{"compound": "YPtSb (yttrium platinum antimonide)", "space_group": "F4̄3m", "method": "r2SCAN+rVV10", "ρ_calc [g cm⁻³]": 9.55, "E_hull (compound itself excluded from the hull) [meV/atom]": -163, "cohesive energy (E_coh) [eV atom⁻¹]": 5.76}
{"compound": "Mn2Au3", "space_group": "P4132", "method": "r2SCAN meta-GGA", "ρ_calc [g cm⁻³]": 14.14, "E_hull (compound itself excluded from the hull) [meV/atom]": 160, "cohesive energy (E_coh) [eV atom⁻¹]": 3.51, "total DOS at the Fermi energy [per eV per atom]": 0.43}
{"compound": "Sr₂CdP₂O₈", "space_group": "R3", "method": "r2SCAN meta-GGA", "cell volume per atom [Å³ per atom]": 12}
{"compound": "GaMnFe₂", "space_group": "P4/nmm", "method": "r2SCAN meta-GGA", "ρ_calc [g cm⁻³]": 7.35, "E_hull (compound itself excluded from the hull) [meV/atom]": 180, "cohesive energy (E_coh) [eV atom⁻¹]": 3.81, "total DOS at the Fermi energy [per eV per atom]": 0.64}
{"compound": "PdSiTe", "space_group": "P2₁3", "method": "r2SCAN meta-GGA", "calculated band gap E_g [eV]": 0.0}
{"compound": "Ga₂W₂TiB₄", "space_group": "Immm", "system": "neutral Ga vacancy", "method": "r2SCAN meta-GGA", "net moment change per monovacancy (ΔM_vac) [Bohr magnetons]": 0.00}
{"compound": "Zr3As2N2", "space_group": "P-3m1", "method": "DFT (PBEsol)", "incompressibility [GPa]": 164}
{"compound": "GaNbRh₂", "space_group": "Fm3̄m", "method": "r2SCAN meta-GGA", "maximum atomic magnetic moment μ_max [Bohr magnetons]": 0.39, "μ_0M [T]": 0.21, "abs(P(E_F)) [%]": 14, "energy of the lowest non-ferromagnetic order relative to the ferromagnetic state [meV per magnetic atom]": 6}
{"compound": "Ra2Hf6N9", "space_group": "P-31m", "method": "r2SCAN meta-GGA", "ΔH_f [eV atom⁻¹]": -1.7}
{"compound": "TiBi₂O₅", "space_group": "Cmc2₁", "system": "neutral O vacancy, O-rich", "method": "r2SCAN meta-GGA", "E_form [eV]": 3.7}
{"compound": "WSr₃N₄", "space_group": "Pmn2₁", "method": "HSE06 hybrid DFT", "calculated band gap E_g [eV]": 3.2}
{"compound": "RhNaSi₂O₆", "space_group": "C2/c", "method": "r2SCAN meta-GGA", "incompressibility [GPa]": 137}
{"compound": "Mg₃YCa₃LiSeS₇", "space_group": "R3m", "method": "DFT (PBEsol)", "G [GPa]": 40, "modulus of elasticity in tension [GPa]": 98}
{"compound": "Ge₃₁MoAsTe₇Se₂₄", "space_group": "Cm", "method": "r2SCAN+rVV10", "incompressibility [GPa]": 39}
{"compound": "Al₄In₂O₉", "space_group": "P3̄c1", "method": "r2SCAN meta-GGA", "calculated band gap E_g [eV]": 4.1}
{"compound": "TiNi₂Ge", "space_group": "Fm3̄m", "method": "r2SCAN meta-GGA", "ρ_calc [g cm⁻³]": 7.99, "E_hull (compound itself excluded from the hull) [meV/atom]": 93, "cohesive energy (E_coh) [eV atom⁻¹]": 4.95, "total DOS at the Fermi energy [per eV per atom]": 0.53}